compound, system, theory, substitutional energy [eV]
brownmillerite-type Ca₂Al₂O₅, "Cu substituting for Ca (CuCa), 1 in 8", SevenNet-l3i5 (machine-learned potential), 6.05